Simulation summary

uncovered (110) surface of SnO2 with the rutile structure, ordered monolayer of the thiol C11H25NS (R-SH → RS* + H*, R = 11-aminoundecyl, H* on a surface anion) by optB88-vdW on rev-vdW-DF2 geometries (remark: not checked against measurements; sensitive to the slab's thickness; a small difference, which magnifies errors) => reaction energy per added molecule (on going from 2.33 to 3.11 per nm², negative if favourable) -2.7 eV, reaction energy per added molecule (on going from 3.11 to 4.66 per nm², negative if favourable) -1.5 eV
clean AlN(10-10) surface, ordered monolayer of the thiol C6HF5S (R-SH → RS* + H*, R = pentafluorophenyl, H* on a surface anion) by rev-vdW-DF2 (remark: not checked against measurements; a small difference, which magnifies errors) => reaction energy per added molecule (on going from 2.59 to 3.24 per nm², negative if favourable) -3.5 eV, reaction energy per added molecule (on going from 3.24 to 4.32 per nm², negative if favourable) -1.9 eV